DFT results

| Formula | Case | Functional | Remark | Shortest O-Al distance from the solute [Å] | Shortest O-Cu distance from the solute [Å] | Bader charge of the O solute [e] | Voronoi volume of the O solute [Å³] |
|---|---|---|---|---|---|---|---|
| O at the Cu(111)/α-Al2O3(0001) coincidence interface with Al-terminated α-Al2O3 | most stable site, one solute atom per 0.72 nm², matched at 13:4 surface cells, rotated by 13.9°, Al2O3 strained by -4.2% and -4.2% | r²SCAN | an idealized interface, with no sites tried inside the Al2O3 | 1.74 | 1.94 | -1.37 | 10.1 |